Computed values

IrNi2AgO6 (space group R3) | r2SCAN meta-GGA (remark: doubtful) | DOS within ~0.2 eV of EF: 0.581 states/eV per atom | degree of spin polarisation around EF: -10.39 % | highest spin magnetic moment among all atomic sites: 1.437 μ_B
Sc2In3YN6 (space group P3m1) | N12 | G_Hill: 103.7 GPa | VRH Young's modulus: 262.3 GPa | second-order elastic constant C11: 352.6 GPa | second-order elastic constant C12: 113.7 GPa | second-order elastic constant C13: 98.83 GPa
TiTe3Se (space group Ama2, #40), in the unit cell of HfTe3Se | SevenNet-l3i5 (machine-learned potential) | G_Hill: 7.32 GPa | VRH Young's modulus: 18.23 GPa | Hill-averaged Poisson ratio: 0.246 | vL (polycrystal): 2.000 km s⁻¹ | speed of sound (shear waves, polycrystal): 1.161 km s⁻¹ | ΘD (elastic): 121.9 K
Zr2TiZn3 (space group P4/mmm) | DFT (PBEsol) (remark: without LO-TO splitting) | highest-frequency Γ mode without LO–TO splitting: 234 cm⁻¹